gas-phase dissociative ionization e⁻ + SnCl4(py) → SnCl4⁺ + pyridine + 2 e⁻, py: pyridine
functional: ωB97M-V//ωB97X-D3(BJ)
remark: not checked against measurements
E<sub>th</sub> (thermochemical, 0 K): 11.93 eV

ZnGaInO<sub>4</sub> [P2/m, No. 10], complex of substitutional Li on the Zn site and substitutional N on the O site, Ga and Zn ordered in rows, charge +1, spin 1/2, on the O site with 2 Ga and 2 Zn at a mean 2.03 Å, about C1 symmetry, nucleus: Zn with 4 O at 1.95 to 2.21 Å, 2.34 Å from the atom with the most spin
functional: r2SCAN on HSE06 geometries
remark: this charge is never the stable one
C<sub>Q</sub>(⁶⁷Zn): 29.5 MHz
spin density integrated over the atom's Voronoi cell: 0.041 electrons

HfF<sub>4</sub>(100) surface, reaction Hf* + pyridine(g) → Hf(py)* (py = pyridine) at a top Hf atom (originally bonded to 6 F), surface area of 1.52 nm² per cell
functional: rev-vdW-DF2//r2SCAN+rVV10
remark: not checked against measurements
reaction energy of the ligand's uptake: -1.66 eV

Cl-atom loss on electron ionization of gaseous Si(SiH<sub>3</sub>)Cl<sub>2</sub> (products: Si(SiH<sub>3</sub>)Cl⁺ + Cl + 2 e⁻)
functional: CCSD(T)//ωB97X-D3(BJ)
remark: not checked against measurements
E<sub>th</sub> (thermochemical, 0 K): 11.69 eV

I-atom loss on electron ionization of gaseous CFI<sub>3</sub> (products: CFI<sub>2</sub>⁺ + I + 2 e⁻)
functional: B2GP-PLYP-D3(BJ)//ωB97X-D3(BJ)
remark: this method's mean absolute error is over its lab check's limit
E<sub>th</sub> (thermochemical, 0 K): 9.43 eV

CH<sub>3</sub>C(CH<sub>2</sub>)OH adsorbate on Rh(211)
functional: r2SCAN+rVV10//rev-vdW-DF2
remark: the same calculation in rev-vdW-DF2 missed its lab check; the slab's lower magnetic state isn't used
binding energy to the surface (negative if bound): -2.09 eV
formation energy relative to CH<sub>4</sub>(g), H<sub>2</sub>O(g) and H<sub>2</sub>(g): 1.64 eV

the reaction BOC(CF3)(CHC(CF3)(O))* → hfac* + B* on Ru(0001), hfac: hexafluoroacetylacetonate
functional: harmonic transition-state theory on optB88-vdW//rev-vdW-DF2
remark: the same calculation in rev-vdW-DF2 missed its lab check on barriers; the barrier may be too low, as DFT didn't follow the whole path
log10 k<sub>fwd</sub> (s⁻¹) at 200 °C: 0.4
log10 k<sub>fwd</sub> (s⁻¹) at 300 °C: 2.5
log10 k<sub>fwd</sub> (s⁻¹) at 400 °C: 4.1
log10 of the reverse rate constant in s⁻¹ at 300 °C, per site at unit coverages: 6.8

wurtzite Al0.75Sc0.25N with Si on 18.8% of the cation sites and compensating vacancies on 6.25% of the cation sites, stress-free, one quasi-random Al24Sc12Si9N48 cell
functional: DFT (LDA)
remark: not checked against measurements
a-axis lattice constant: 3.210 angstrom
lattice constant c: 4.777 angstrom

gas-phase reaction Pt(MeCp)(CH3)3 → Pt(CH3)2 + cyclo[C(CH3)CH(CH3)CHCHCH]
functional: ωB97M(2)//PBE0-D3(BJ)
remark: the same calculation in ωB97M-V missed its lab check on main-group barriers
Eyring activation enthalpy at 298 K (single step): 192.0 kJ/mol

H at an interstitial site of the Σ5 (210)[001] symmetrical tilt boundary in CsCl-structured NiAl, one impurity atom per 0.73 nm²
functional: DFT-PBEsol
remark: not checked against measurements
ground-state-site segregation energy from an interstitial site in bulk NiAl (negative if energetically favourable): -0.66 eV

step CuI* + B* ⟶ BI* + Cu* on the Cu(111) slab
functional: harmonic transition-state theory on optB88-vdW//rev-vdW-DF2
remark: the same calculation in rev-vdW-DF2 missed its lab check on barriers; the saddle is only one stage's, and another may be higher; a lower minimum lies just before the saddle; DFT didn't follow the whole path
log10 k<sub>fwd</sub> (s⁻¹ per site, unit coverages) at 200 °C: 13.0
log10 k<sub>fwd</sub> (s⁻¹ per site, unit coverages) at 300 °C: 13.1
log10 k<sub>fwd</sub> (s⁻¹ per site, unit coverages) at 400 °C: 13.1

polar orthorhombic ZrO<sub>2</sub> (space group 29) with cation-site Ba at 3.12% and compensating O vacancies on 1.56% of the O sublattice, biaxially strained (-3%) (001) film, single Zr<sub>31</sub>BaO<sub>63</sub> SQS, coherent polarization reversal, O-crossing path through Pbcm (cation planes traversed)
functional: DFT (LDA)
remark: not checked against measurements
transition-state energy for polarization switching, relative to the initial polar state: 96.7 meV per formula unit
ΔE(reversed − initial), same dopant site occupancy: -0.1 meV per formula unit
half of the polarisation reversal 2P_s along the c-axis: 61.9 μC cm⁻²

CH<sub>2</sub>C(C)CH* → CH<sub>2</sub>CC* + CH* on Ru/Si-terminated RuSi(110) with the CsCl structure
functional: harmonic transition-state theory on rev-vdW-DF2
remark: this method missed its lab check on barriers
log10 k<sub>fwd</sub> (s⁻¹) at 200 °C: 5.4
log10 k<sub>fwd</sub> (s⁻¹) at 300 °C: 6.9
log10 k<sub>fwd</sub> (s⁻¹) at 400 °C: 8.0
log10 of the reverse rate constant in s⁻¹ at 300 °C, per site at unit coverages: 6.8

HgPd<sub>5</sub>As [P4/mmm, No. 123], r2SCAN lattice parameters and atomic positions
functional: hybrid DFT (HSE06)
mean Fermi velocity v<sub>F</sub>: 8.55 ×10⁵ m/s

P42/nmc ZrO<sub>2</sub> containing 4.69% uncompensated V_O per O site, supercell of Zr<sub>32</sub>O<sub>61</sub>, σ<sub>ij</sub> = 0 for all components
functional: DFT-PBEsol
remark: the same calculation in r2SCAN+rVV10 missed its lab check
mean static k value at fixed strain: 50.3
smallest principal static relative permittivity, strain-clamped: 20.4
intermediate principal low-frequency dielectric constant at constant strain, ionic plus electronic: 63.3
maximum principal static dielectric constant, strain-clamped: 67.3

clean Ti(0001), etch step NF3(g) → 3 F (each on 3 Ti) + N (on 3 Ti) (NF3 breaking its N-F bond), surface area of 1.19 nm² per cell
functional: r2SCAN+rVV10
remark: r2SCAN+rVV10's magnetism here may be an artefact
fluorine-nitrogen distance in the transition-state geometry, for the bond that breaks: 1.50 angstrom
ν<sub>imag</sub> of the transition state (lower bound): 476 cm⁻¹

α-cristobalite SiO2(101) with 4.9 single silanols per nm², C atom (in C2H6AlO3; bonded to 2 H, O and Al) of the adsorbed product of the step O-AlMe2* + O3 → O-AlMe(CH2-OOOH)* (earlier: AlMe3 monomer binds at O-H and loses Me as CH4), coverage 0.61 per nm²
functional: PBEsol ΔSCF on r2SCAN+rVV10 geometries
remark: not checked against measurements; the product may have lower forms
ΔBE(C 1s) vs. C bonded to 3 H and Al in AlMe3(g): 1.21 eV

gaseous C2F3Br, name: bromotrifluoroethylene
functional: r2SCAN-D4//ωB97X-D3(BJ)
remark: not checked against measurements
adiabatic electron affinity: 0.81 eV
vertical electron detachment energy of the anion: 2.94 eV

4H-SiC, complex of substitutional S on the C site and substitutional vanadium on the Si site, 4H polytype, +2 charge state, Cs symmetry close to C_3v
functional: RPBE at r2SCAN's lattice
average distance between the defect S atom and 3 neighboring Si atoms: 2.194 angstrom

dissociative ionization of gaseous Ir(CO)<sub>3</sub>(NO) to Ir(CO)<sub>2</sub>(NO)⁺ + CO + 2e⁻ by electron impact
functional: ωB97M-V//ωB97X-D3(BJ)
remark: not checked against measurements; far from the other functionals
E<sub>th</sub> (thermochemical, 0 K): 9.61 eV

otherwise H-covered Si(001)-(2×1) with SB steps (rebonded), reaction SiHCl3(g) → SiHCl2* + Cl* (dissociative adsorption) at two neighbouring rebonded atoms at a step's foot (bare Si and bare Si), A = 4.73 nm² per surface cell
functional: HSE06-D3(BJ)//r2SCAN+rVV10
remark: not checked against measurements
adsorption energy before reaction (negative if bound): -0.58 eV
energy of the product relative to the separated reactants: -2.72 eV

HfCp2Cl2 adsorbed on Mo(110), with half a layer of O in threefold hollows (2×1), adsorbed without dissociation, 0.89/nm²
functional: r2SCAN+rVV10
surface distortion energy: 0.48 eV
adsorbate contribution to the deformation energy: 1.47 eV
adsorbate-surface interaction energy relative to the deformed fragments: -3.84 eV
nonlocal vdW term of the adsorption energy: -1.03 eV

the reaction SiH4* → SiH3* + H* on Ni-terminated δ-Ni2Si(100) (axes b < a < c) precovered with 1.9 (EtCp) per nm², 1.57 nm² cell
functional: harmonic transition-state theory on rev-vdW-DF2
remark: this method missed its lab check on clean surfaces' barriers
log10 of the reverse rate constant in s⁻¹ at 300 °C, per site at unit coverages: 13.1
log10 of the reactive sticking coefficient at 300 °C, neglecting site blocking by the layer: 0.0

gas-phase dissociative electron attachment e⁻ + NiMe2 → NiMe + CH3⁻
functional: CCSD(T)//ωB97X-D3(BJ)
remark: not checked against measurements; a ground state's spin is unsure
E<sub>th</sub> (thermochemical, 0 K): 1.77 eV